Simulation summary

Crystal	Space group	Case	Functional	Remark	Surface energy γ [J/m^2]
LiMg₂Pt(110)	Fm3̄m	11.3 Å thin film	DFT (LDA)	doubtful: it includes the strain energy of another functional's geometry	1.1